Simulation summary

According to r2SCAN+rVV10, planar-constrained hexagonal h-GaN with 41.7% of the cations replaced by Sc (epitaxially strained to the (0001) plane of the wurtzite phase at -2% biaxial strain, single Ga$_{28}$Sc$_{20}$N$_{48}$ SQS) has an average effective coordination number of Ga of 3.1, a mean Ga bond length of 1.840 Å, an average effective coordination number of Sc of 3.8, a mean Sc bond length of 2.013 Å, an average effective coordination number of N of 3.1 and a mean N bond length of 1.894 Å. At the rev-vdW-DF2 level, the surface reaction Ta(NH$_2$)Cl$_4$(a) → Ta(NH)Cl$_4$(a) + H(a) on the N termination of ε-TaN(10$\bar{1}$1) (remark: this method missed its lab check; a bond is so stretched that an adsorbate may be little more than its pieces; a lower path, on which other bonds change too, may exist; the barrier may be far too high, as the path may not begin at the reactant's lowest pose) shows an activation energy (E$_a$) relative to the adsorbed reactant state of 1.44 eV.